Within r2SCAN+rVV10, Fm-3m Pt(110) on Pm-3m Rb3AuO(110) (remark: this method failed a lab check: work of separation) is found to have a W_sep of 1.86 J/m².
Within r2SCAN+rVV10, P63/mmc MoS2(0001) on P63/mmc MoTe2(0001), fit 2 is found to have a W_sep of 0.319 J/m², a d_min (film–substrate) of 3.59 Å and an interface dipole potential step ΔV of 0.119 eV.
HfMo2 (100) on top of BaSrTi2O6 (100) [perovskite (110)] was studied in r2SCAN+rVV10 (remark: this method failed a lab check: work of separation), where its W_sep equals 2.34 J/m².
Ca3PN (100) on top of BaGeF6 (11-20) was studied in r2SCAN+rVV10, where its W_sep equals 0.460 J/m², its d_min (film–substrate) equals 2.33 Å and its interface dipole potential step ΔV equals 0.0921 eV.
Within r2SCAN+rVV10, LaOF (101) on top of In6S7 (101) is found to have a W_sep of 0.530 J/m², a d_min (film–substrate) of 2.17 Å and an interface dipole potential step ΔV of -0.981 eV.
HgCdTe2 (100) [zincblende (110)] on top of CuInS2 (110) was studied in r2SCAN+rVV10, where its W_sep equals 0.419 J/m², its d_min (film–substrate) equals 2.60 Å and its interface dipole potential step ΔV equals -0.601 eV.
Within r2SCAN+rVV10, Sn (101) on top of Nb3Te (110) is found to have a W_sep of 3.49 J/m², a d_min (film–substrate) of 2.83 Å and a ΔΦ (film relative to the substrate) of 0.612 eV.
Ag3PS4 (100) on top of MgO (100) was studied in r2SCAN+rVV10, where its W_sep equals 0.509 J/m², its d_min (film–substrate) equals 2.33 Å and its interface dipole potential step ΔV equals 0.660 eV.
Within r2SCAN+rVV10, Fm-3m Al(100) on I4/mmm Na4OI2(001) (remark: this method failed a lab check: work of separation) is found to have a W_sep of 0.236 J/m².
Within r2SCAN+rVV10, YMg (100) on top of FeNi3 (100) is found to have a W_sep of 3.38 J/m², a d_min (film–substrate) of 2.48 Å and a ΔΦ (film relative to the substrate) of -1.82 eV.
Within r2SCAN+rVV10, ZnPtF6 (12-32) on top of hexagonal BN (0001) is found to have a W_sep of 0.188 J/m², a d_min (film–substrate) of 2.57 Å and an interface dipole potential step ΔV of 0.925 eV.
Within r2SCAN+rVV10, ZrH2 (101) on top of Ru (0001), fit 3 is found to have a W_sep of 3.60 J/m², a d_min (film–substrate) of 1.79 Å and a ΔΦ (film relative to the substrate) of -1.33 eV.
Ca (100) on top of CaIn2P2 (10-12), fit 4 was studied in r2SCAN+rVV10 (remark: this method failed a lab check: work of separation), where its W_sep equals 2.05 J/m².
PtF4 (100) on top of FeP2 (010) was studied in r2SCAN+rVV10, where its W_sep equals 2.78 J/m², its d_min (film–substrate) equals 1.54 Å and its interface dipole potential step ΔV equals 5.86 eV.
the Ag (111)/SrO-terminated SrTiO3 (001) interface was studied in r2SCAN+rVV10 (remark: this method failed a lab check: a work of adhesion's change between two substrates), where its W_sep equals 0.670 J/m², its adhesion work (no more than twice the surface energy of the metal) equals 0.670 J/m² and its contact angle θ equals 117 °.
Pm-3m RuAl(110) on Fm-3m Cu(100), fit 3 was studied in r2SCAN+rVV10, where its W_sep equals 3.99 J/m², its d_min (film–substrate) equals 2.48 Å and its ΔΦ (film relative to the substrate) equals 0.286 eV.
Within r2SCAN+rVV10, CaTe (100) on top of CaMg2Bi2 (10-11) is found to have a W_sep of 0.582 J/m², a d_min (film–substrate) of 2.80 Å and an interface dipole potential step ΔV of -0.232 eV.
Ba2MgWO6 (100) on top of Ba2ZrO4 (001) was studied in r2SCAN+rVV10, where its W_sep equals 2.80 J/m², its d_min (film–substrate) equals 1.96 Å and its interface dipole potential step ΔV equals 2.19 eV.
Fm-3m TiN(100) on Pnma ThS2(100) was studied in r2SCAN+rVV10 (remark: this method failed a lab check: work of separation), where its W_sep equals 0.892 J/m².
Ti3AlN (100) on top of Mg2SiO4 (101) was studied in r2SCAN+rVV10 (remark: this method failed a lab check: work of separation), where its W_sep equals 1.54 J/m².
ferroelectric orthorhombic HfO2 (210) on top of ZnO (11-20), fit 2 was studied in r2SCAN+rVV10, where its W_sep equals 1.57 J/m², its d_min (film–substrate) equals 1.96 Å and its interface dipole potential step ΔV equals -0.00866 eV.
FeSe2 (101) on top of Cu2ZnGeTe4 (001) was studied in r2SCAN+rVV10, where its W_sep equals 0.847 J/m², its d_min (film–substrate) equals 2.50 Å and its interface dipole potential step ΔV equals -0.198 eV.
Within r2SCAN+rVV10, Fm-3m NbC(100) on Im-3m W(100) is found to have a W_sep of 6.39 J/m², a d_min (film–substrate) of 2.07 Å and a ΔΦ (film relative to the substrate) of -0.494 eV.
Pm-3m SrTl(110) on R-3c Zr3O(0001), fit 3 was studied in r2SCAN+rVV10, where its W_sep equals 2.13 J/m², its d_min (film–substrate) equals 3.04 Å and its ΔΦ (film relative to the substrate) equals -1.26 eV.